dissociation of adsorbed SiF2I into adsorbed SiFI and an adsorbed F atom on Si-terminated PtSi(011) (axes b < a < c)
functional: rev-vdW-DF2
remark: not checked against measurements
reaction energy at infinite separation of the adsorbed species: -0.28 eV